silica (Ia-3d)
functional: HSE06
magnetic moment: 0.00 Bohr magnetons per atom

CrV3O7 (P-1)
functional: r²SCAN+U
remark: the magnetic order is undecided
magnetic moment: 0.64 Bohr magnetons per atom

TiW2O6 (P-42_1m)
functional: r²SCAN+U
magnetic moment: 0.00 Bohr magnetons per atom

YNbF6 (Fm-3m)
functional: r2SCAN
magnetic moment: 0.00 Bohr magnetons per atom

YPtAl (P-6m2)
functional: r2SCAN
magnetic moment: 0.00 Bohr magnetons per atom

Mg2AsN3 (Cmc2_1)
functional: HSE06
magnetic moment: 0.00 Bohr magnetons per atom

Cu3HgMnAsO6 (C2)
functional: r²SCAN+U
magnetic moment: 0.00 Bohr magnetons per atom

SrSc2IrO6 (P2_1)
functional: r2SCAN
magnetic moment: 0.00 Bohr magnetons per atom

TaFe4Si (P63mc)
functional: r2SCAN
magnetic moment: 1.43 Bohr magnetons per atom

SnMo2O5 (Pmmm)
functional: r²SCAN+rVV10
magnetic moment: 0.00 Bohr magnetons per atom

Mn2FeO3 (Ibam)
functional: r2SCAN
magnetic moment: 0.00 Bohr magnetons per atom

LiPt2H6 (Fm-3m)
functional: r2SCAN
magnetic moment: 0.00 Bohr magnetons per atom

Bi2RuO5 (Pnma)
functional: r²SCAN+rVV10
magnetic moment: 0.00 Bohr magnetons per atom

Si3S4 (P212121)
functional: r²SCAN+rVV10
magnetic moment: 0.00 Bohr magnetons per atom

PtAgC (P3)
functional: r2SCAN
magnetic moment: 0.00 Bohr magnetons per atom

YPtAuCd (F-43m)
functional: r²SCAN+rVV10
magnetic moment: 0.00 Bohr magnetons per atom

Cu2MoO5 (I4_1/a)
functional: r2SCAN
magnetic moment: 0.00 Bohr magnetons per atom

Zr2Mn5Sn3 (Pmn2_1)
functional: r2SCAN
magnetic moment: 0.00 Bohr magnetons per atom

CaFe3 (P4mm)
functional: r2SCAN
magnetic moment: 2.19 Bohr magnetons per atom

Ni2InAlO5 (Pmma)
functional: r²SCAN+U
magnetic moment: 0.00 Bohr magnetons per atom

SrZrO3 (C2221)
functional: r2SCAN
magnetic moment: 0.00 Bohr magnetons per atom

Fe4S3 (Pna2_1)
functional: r²SCAN+rVV10
magnetic moment: 0.00 Bohr magnetons per atom

Cr5Mn4FeH10 (P4/m)
functional: r2SCAN
magnetic moment: 0.00 Bohr magnetons per atom

MnPd4Ag (P4/mmm)
functional: PBEsol
magnetic moment: 0.00 Bohr magnetons per atom

PtZrIrS5 (P2/m)
functional: r²SCAN+rVV10
magnetic moment: 0.00 Bohr magnetons per atom

Cr5C3 (R-3m)
functional: r2SCAN
magnetic moment: 0.00 Bohr magnetons per atom

HoFeC2 (Amm2)
functional: r2SCAN
remark: 4f moments left out
magnetic moment: 0.00 Bohr magnetons per atom

Zn3InAlN4 (P2_1/c)
functional: r2SCAN
magnetic moment: 0.00 Bohr magnetons per atom

thiospinel CuTi2S4 (Fd-3m)
functional: r2SCAN
magnetic moment: 0.11 Bohr magnetons per atom

K2BaBi3MnFe5O15 (Pmmn)
functional: r2SCAN
magnetic moment: 0.00 Bohr magnetons per atom

MnCoAsF (Pmm2)
functional: r²SCAN+rVV10
remark: the magnetic order is undecided
magnetic moment: 0.10 Bohr magnetons per atom

AlP (P42/mnm)
functional: r²SCAN+rVV10
magnetic moment: 0.00 Bohr magnetons per atom